Relaxed structures from a DFT study of the reaction HCl* → Cl* + H* on Si-terminated Mo3Si(110) precovered with 11.8 N per nm²

They can include metastable forms and reference structures, such as a clean host or a free molecule. Learned potentials proposed many of the starting structures, and made any amorphous part.

A slab (Mo48N16Si24), relaxed in rev-vdW-DF2 with the first 32 atoms held:
88
Lattice="11.9807 0 0 -3.9936 11.2955 0 0 0 22.5" pbc="T T F"
Si 5.99 0 6
Si 9.984 1.412 6
Si 1.997 2.824 6
Si 5.99 4.236 6
Si -1.997 5.648 6
Si 1.997 7.06 6
Si 5.99 8.472 6
Si -1.997 9.884 6
Mo 0.499 0.706 6.865
Mo 3.494 0.706 6.865
Mo -0.499 3.53 6.865
Mo 8.486 3.53 6.865
Mo 4.493 6.354 6.865
Mo 7.488 6.354 6.865
Mo 0.499 9.178 6.865
Mo 3.494 9.178 6.865
Mo 7.987 0.706 7.729
Mo 5.99 2.118 7.729
Mo 3.994 3.53 7.729
Mo 1.997 4.942 7.729
Mo 0 6.354 7.729
Mo -1.997 7.766 7.729
Mo 7.987 9.178 7.729
Mo 5.99 10.589 7.729
Mo 1.498 2.118 8.594
Mo 10.483 2.118 8.594
Mo 6.489 4.942 8.594
Mo 9.485 4.942 8.594
Mo 2.496 7.766 8.594
Mo 5.491 7.766 8.594
Mo -1.498 10.589 8.594
Mo 1.498 10.589 8.594
Si 3.987 1.456 9.412
Si 7.979 2.757 9.382
Si 3.88 5.657 9.432
Si 8.004 7.085 9.426
Si 4.038 9.88 9.398
Si 7.963 11.274 9.411
Si -0.008 4.332 9.491
Si -0.025 8.43 9.494
Mo 6.586 0.697 10.339
Mo 5.474 3.443 10.294
Mo 9.472 0.595 10.436
Mo -1.529 6.435 10.421
Mo -2.532 9.114 10.421
Mo 2.526 3.641 10.512
Mo 1.368 6.29 10.597
Mo 6.565 9.224 10.597
Mo 5.994 6.257 10.925
Mo 1.957 0.744 10.984
Mo -0.066 2.26 11.007
Mo 7.913 4.848 11.016
Mo 1.975 9.184 10.968
Mo 0.019 10.702 11.029
Mo 9.79 3.444 11.086
Mo 4.065 7.81 11.106
Mo 4.434 2.125 12.035
Mo 3.874 5.141 12.091
N 8.148 9.11 12.053
Mo 7.768 11.046 12.108
Mo 7.372 2.177 12.178
Mo 8.317 7.179 12.272
N 5.262 9.029 12.314
N -1.671 6.606 12.436
Mo -0.281 4.915 12.475
Mo -0.401 8.25 12.55
Mo 4.988 10.881 12.729
N 0.902 6.527 12.764
Si 1.664 2.356 12.912
N 2.994 3.438 12.854
Si 2.287 7.502 12.934
Si 1.965 10.773 12.931
Si 6.263 4.519 13.012
N 4.426 0.256 13.139
Si 10.655 1.889 13.176
N 9.194 2.793 13.213
N 7.93 5.275 13.215
Si 5.611 7.501 13.231
N 1.591 9.045 13.198
N 1.584 0.632 13.281
N 0.066 3.005 13.268
N 3.861 6.951 13.253
Si -1.125 10.795 13.294
N 6.006 2.83 13.424
N 7.381 0.258 13.473
Si 9.471 4.503 13.571
N 10.536 0.258 13.722
N -1.201 9.208 13.884
